Simulation summary

AlCl insertion into H3Si-SiH2OH
functional: ωB97M-V (PySCF, def2-TZVPD)
energy change of the reaction: -45.90 kJ mol⁻¹
singlet-triplet energy gap ΔE_ST of the attacker: 321.38 kJ mol⁻¹

Sb for Si in plane 1 (site 1, with 4 Si as neighbours) at a contact of amorphous Ti0.50Si0.50 on Si, sample 22
functional: PET-MAD (a learned potential, unrelaxed)
segregation energy with respect to a bulk site: 0.0132 eV

Sb for Si in plane 2 (site 1, with 4 Si as neighbours) at a contact of amorphous Ti0.50(Si,Ge)0.50 on Si0.5Ge0.5, sample 3
functional: r2SCAN (VASP, relaxed)
segregation energy with respect to a bulk site: -1.01 eV
ΔΦ_Bn: -0.194 eV
volume expansion caused by the dopant: 11.6 Å³

boron impurity occupying silicon site 2 in plane 3, surrounded by 4 Si, at an amorphous Ti0.50Si0.50 contact on silicon (sample 10)
functional: HSE06 (our DFT code, unrelaxed)
segregation energy with respect to a bulk site: -0.591 eV
ΔΦ_Bn: 0.729 eV

O on Zr(0001) exposed to 1 L O2 at 450 K
functional: BEEF-vdW (VASP)
chemisorption energy of the last oxygen atoms added: -5.77 eV
average O adsorption energy: -5.76 eV

oxygen on a monolayer of Pt on Ir(111), after 2 L of O2 at 450 K
functional: PET-MAD (a learned potential)
chemisorption energy of the last oxygen atoms added: -1.02 eV
average O adsorption energy: -1.47 eV

oxygen hop along Si⁰–Si²⁺–O, with Ge substituted for Si⁰ and CH2 for the bridging O, in model A of the Si(001)/SiO2 interface (entry 10, Si–Si distance of 2.37 Å and Si–O–Si bond angle of 138°)
functional: HSE06 (VASP, on a learned potential's structure)
energy difference for the hop (final minus initial): 1.15 eV
migration energy barrier: 4.35 eV

Se_Si at the a-Ti0.50Si0.50/Si contact (sample 14, plane 1, site 1, neighbours: 2 Ti, 4 Si)
functional: PET-MAD (a learned potential, unrelaxed)
segregation energy with respect to a bulk site: -0.447 eV

Ir Σ3(111) grain boundary with Cl substituted at the loose site (2× supercell)
functional: r2SCAN
segregation energy normalized by the number of defects: -2.32 eV
specific grain-boundary energy: -2.73 J/m2
grain boundary excess volume: 1.43 Å
area-specific resistance (ASR): 0.686 fΩ m²

O on Ni(111) under -2.5% strain
functional: the mean of r2SCAN and BEEF-vdW
adsorption energy of atomic oxygen at 1/4 monolayer coverage: -2.25 eV
differential O adsorption energy from 1/4 to 1/2 ML: -1.09 eV
adsorption energy E_ads of the O added between 1/2 and 1 ML: 0.585 eV
ΔWF at 1/4 ML coverage: 0.94 eV
perpendicular O vibrational frequency at 1/4 ML: 529 1/cm
energy change on swapping the surface and subsurface layers under oxygen: 0.00 eV atom⁻¹

gallium impurity occupying silicon site 1 in plane 2, surrounded by 4 Si, at an amorphous Ti0.50Si0.50 contact on silicon (sample 23)
functional: HSE06+SOC
segregation energy with respect to a bulk site: -0.618 eV
ΔΦ_Bn: 0.284 eV

a Σ5(310) grain boundary in Ir
functional: LDA (SIESTA, unrelaxed, basis: double-ζ polarised)
area-specific resistance (ASR): 0.7415 fΩ m²

Ge hopping along Si¹⁺-Pt(for O)-Si⁴⁺ at a Si(110)/SiO2 interface, model D (across 8: Si-O-Si 128°)
functional: PET-MAD (a learned potential)
E_f (relative to the atom in c-Si): 3.69 eV
migration energy barrier: 0.177 eV

Ga jump along O-Sc-O, with Sc replacing Si⁴⁺, at the model C Si(110)/SiO2 interface (around site 5, ∠Si-O-Si = 129° and 154°)
functional: PET-MAD (a learned potential)
energy difference for the hop (final minus initial): 0.0624 eV
migration energy barrier: 2.67 eV

the insertion of AlF into F3Si-OH
functional: MP2 (PySCF)
insertion barrier height: 65.36 kJ mol⁻¹
energy change of the reaction: -68.75 kJ mol⁻¹

(11-23) grain boundary in ruthenium with sulfur replacing the host atom at the compressed site
functional: LDA (CP2K, on a learned potential's structure)
area-specific resistance (ASR): 0.8977 fΩ m²

Σ3(111) GB in Rh with F segregated to both the large- and small-volume substitutional sites
functional: PET-MAD (a learned potential)
segregation energy normalized by the number of defects: -2.08 eV
specific grain-boundary energy: -10.6 J/m2
grain boundary excess volume: 3.34 Å

oxygen on a monolayer of Mo on Pd(111) at +1.5% strain
functional: PET-MAD (a learned potential)
adsorption energy of atomic oxygen at 1/4 monolayer coverage: -5.37 eV
differential O adsorption energy from 1/4 to 1/2 ML: -5.35 eV
adsorption energy E_ads of the O added between 1/2 and 1 ML: -4.64 eV
perpendicular O vibrational frequency at 1/4 ML: 475 1/cm

C_Si at the a-Ti0.50Si0.50/Si contact (sample 7, plane 1, site 3, neighbours: 4 Ti, 2 Si)
functional: r2SCAN (VASP, relaxed)
segregation energy with respect to a bulk site: -0.604 eV
ΔΦ_Bn: -0.0138 eV
volume expansion caused by the dopant: -18.7 Å³

P for Ge in plane 3 (site 3, with 3 Ge and 1 Si as neighbours) at a contact of amorphous Ti0.33(Si,Ge)0.67 on Si0.5Ge0.5, sample 4
functional: r2SCAN (VASP, relaxed)
segregation energy with respect to a bulk site: -0.219 eV
ΔΦ_Bn: -0.320 eV
volume expansion caused by the dopant: -2.48 Å³

Sn_Si at the a-Ti0.50(Si,Ge)0.50/Si0.5Ge0.5 contact (wide sample 5, layer 5, site 4, nearest neighbors: 4 Si)
functional: PET-MAD (a learned potential, unrelaxed)
segregation energy with respect to a bulk site: -0.0772 eV

interstitial S in the amorphous film of an a-Ti0.62(Si,Ge)0.38/Si0.5Ge0.5 contact (site 3, 4 Ti, 2 Ge and 1 Si neighbors, sample 3)
functional: HSE06+SOC
segregation energy with respect to a bulk site: -2.07 eV
ΔΦ_Bn: -0.0118 eV

Rb hopping along O-Si⁴⁺-O at a Si(111)/SiO2 interface, model A (around 1: Si-O-Si 117° and 117°) at -2.4% strain
functional: PET-MAD (a learned potential)
E_f (relative to the atom in c-Si): -8.15 eV
energy difference for the hop (final minus initial): 5.21 eV

Ge moving along the O-Si⁴⁺-O linkage at the boundary of SiO2 with (110)-oriented silicon (structure D, around site 28, 158° and 135° Si-O-Si bridges)
functional: PET-MAD (a learned potential)
E_f (relative to the atom in c-Si): 4.66 eV
migration energy barrier: 0.112 eV